At the r2SCAN level, Al replacing Zn (Al$_{Zn}$) (site 2 of 3) in CaSc$_2$Zn$_9$ in C2/m, No. 12 (1 in 27) shows a substitution energy of 0.00 eV.

At the r2SCAN level, the CaMg$_3$Cu$_3$(0001) surface in P6$_3$/m, No. 176 (8.4 Å film) shows an E$_{surf}$ of 0.89 J m-2.

According to PBEsol, the Pt$_2$Cu(100) surface in Pnma, No. 62 (7.6 Å film) has an E$_{surf}$ of 2.20 J m-2.

According to HSE06, the Sr$_2$HfTe$_4$(010) surface in Pbam, No. 55 (19.7 Å film) has an electron affinity (EA) of 3.43 eV.

According to r2SCAN+SOC, the PtCu$_2$Al(100) surface in I-4m2, No. 119 (5.6 Å film) has a vacuum work function of 4.71 eV.

At the HSE06 level, the Mg$_4$Pd$_2$GaAl(11-20) surface in P-6m2, No. 187 (8.8 Å film) shows a vacuum work function of 4.23 eV.

According to PBEsol, Mg replacing Sc (Mg$_{Sc}$) (site 2 of 2) in Sc$_4$ZrPd$_5$ in P4/mmm, No. 123 (25% Mg) has a density of states within about 0.4 eV of the Fermi energy of 0.691 states/eV per atom.

According to r2SCAN-L, the Ba$_2$In(010) surface in Pnma, No. 62 (8.8 Å film) has a density of states within about 0.2 eV of the Fermi energy of 1.227 states/eV per atom.

At the MACE-MPA-0 (machine-learned potential) level, Mo$_3$VS$_2$Se$_6$ in Pm, No. 6 (remark: doubtful: it includes the strain energy of another functional's geometry) shows a formation energy from the elements of -0.70 eV/atom.

According to MACE-MPA-0 (machine-learned potential), the (10-11) surface of Fe3Ga2 in R-3m (8.3 Å film) has an E$_{surf}$ of 1.43 J m-2.

According to SevenNet-l3i5 (machine-learned potential), La$_4$PSeS$_2$ in I-4m2, No. 119 has a K$_0$ of 74 GPa.

According to HSE06, a neutral Ag vacancy (site 2 of 2) in Ba2Ag2Se3 in P-1 (28-atom cell) has a computed maximum bandgap in the neighbourhood of the Fermi energy of 2.144 eV and a computed occupied-unoccupied gap of 0.000 eV.

At the HSE06 level, the KCaBiI$_6$(11-20) surface in P312, No. 149 (7.9 Å film) shows a computed E$_g$ (direct) of 3.148 eV.

At the PET-OMAD-S (machine-learned potential) level, AgCu$_5$ in Cmmm, No. 65 (remark: without LO-TO splitting) shows a highest-frequency Γ mode without LO–TO splitting of 237 1/cm.

According to HSE06, a neutral vacant Ga site (Va$_{Ga}$) in YNiGa in Pnma, No. 62 (24-atom cell, from the pure elements) (remark: doubtful: it includes the strain energy of another functional's geometry) has an energy of formation of 2.27 eV.

At the PBEsol level, Ti$_3$VO$_6$ in Pm, No. 6 shows a unit-cell edge length a of 4.859 Å, a unit-cell parameter b of 2.899 Å and a c lattice constant of 7.633 Å.

At the PBEsol level, P replacing Te (P$_{Te}$) in Sc$_2$Pd$_9$Te in P4/mmm, No. 123 (1 in 4) shows a density of states within about 0.4 eV of the Fermi energy of 0.500 states/eV per atom.

According to PBEsol, Mg$_3$La$_2$Pd$_2$ in C2/m, No. 12 has a formation energy from the elements of -0.53 eV/atom.

According to HSE06, the GaTaO$_4$(110) surface in C2/m, No. 12 (7.2 Å film) has an electron affinity (EA) of 2.72 eV.

According to r2SCAN, C replacing N (C$_{N}$) (next to 6 V) in NbVN$_2$ in P-6m2, No. 187 (1 in 24) has a density of states within about 0.4 eV of the Fermi energy of 0.337 states/eV per atom.

According to HISS, the CoNi$_2$(001) surface in Immm, No. 71 (14.7 Å film) (remark: doubtful: it includes the strain energy of another functional's geometry) has an E$_{surf}$ of 1.48 J m-2.

According to HSE06, a nanosheet of Ge$_2$Sb$_4$STe$_7$ in Pm, No. 6 (1 layer) has a computed E$_g$ (direct) of 0.969 eV.

According to HISS, the SrRhCoSi$_2$(100) surface in I-4m2, No. 119 (4.0 Å film) (remark: doubtful: it includes the strain energy of another functional's geometry) has an E$_{surf}$ of 1.73 J m-2.

According to HSE06, ZnReF6 in R-3 has an atomic volume of 14.1 Å3/atom.

According to HSE06, neutral C in an interstitial position (C$_{i}$) in Pd$_2$AuAgSn$_4$ in P-3m1, No. 164 (32-atom cell) has a density of states within about 0.4 eV of the Fermi energy of 0.322 states/eV per atom.

At the DSH level, Hf2TiSiC4 in P3m1 shows a computed maximum bandgap in the neighbourhood of the Fermi energy of 1.561 eV and a computed occupied-unoccupied gap of 1.561 eV.

At the HSE06 level, the Y$_8$C$_4$Bi(110) surface in C2/m, No. 12 (10.4 Å film) shows a computed bandgap energy of 0.00 eV.

At the BLYP level, FeCoPd$_2$AsP in I2$_1$2$_1$2$_1$, No. 24 shows a density of states within about 0.4 eV of the Fermi energy of 0.746 states/eV per atom.

At the r2SCAN+rVV10 level, neutral Li in an interstitial position (Li$_{i}$) in RbCl$_2$F in P4/mmm, No. 123 (32-atom cell) shows a total magnetization of the cell of 1 μ_B and a highest spin magnetic moment among all atomic sites of 0.410 μ_B.

At the PBEsol+DMFT level, Cd replacing Cu (Cd$_{Cu}$) (site 2 of 5) in Co$_3$Ag$_4$Cu$_5$ in P3m1, No. 156 (20% Cd) shows a largest long-lived d-shell local moment in the paramagnetic state of 1.485 μ_B and a highest instantaneous on-site magnetic moment of the d electrons of 1.830 μ_B.

At the HSE12 level, a neutral S antisite on the W site (S$_{W}$) in a sheet of WMoS$_3$Se (36-atom cell) shows a computed maximum bandgap in the neighbourhood of the Fermi energy of 1.091 eV and a computed occupied-unoccupied gap of 1.091 eV.

According to r2SCAN, the MgZr$_2$Sn(100) surface in I4/mmm, No. 139 (4.3 Å film) has a density of states within about 0.2 eV of the Fermi energy of 1.569 states/eV per atom.